Task: estimate the DFT-PBEsol result for Sr2IrNiO6 (strontium iridium nickel oxide) (I4/m, tetragonal).
Answer: volume per atom 12 Å³ per atom

Task: estimate the SG4 result for intermetallic VCr2 (Fd-3m, cubic).
Answer: lowest optical phonon frequency at Γ (imaginary shown as negative) 210.2 cm-1

Task: estimate the SOGGA11 result for PbSn3Se4 (Cmmm).
Answer: calculated energy band gap 0.0 eV

Q: What does rVV10 give for MgIn2SnO6 (magnesium indium tin oxide) (P-3m1, trigonal)?
A: The C44 is 27.25 GPa and the Poisson's ratio (Hill) is 0.375.

Q: What does DFT-PBEsol give for Ag2ZnSiSeS3 (P1, triclinic)?
A: The ΔE_f is -0.5 eV atom⁻¹.

Task: estimate the SevenNet-l3i5 (machine-learned potential) result for Li4Si2SeS5 (P1, triclinic).
Answer: volume per atom 21 Å³ per atom

Q: What does DFT (LDA) give for In3GaAs4 (indium gallium arsenide) (P-4m2, tetragonal)?
A: The lowest optical phonon frequency at Γ (imaginary shown as negative) is 47.12 cm-1.

Task: estimate the MACE-MPA-0 (machine-learned potential) result for lanthanum orthoniobate (LaNbO4) (C2/m, monoclinic).
Answer: ΔE_f -3.2 eV atom⁻¹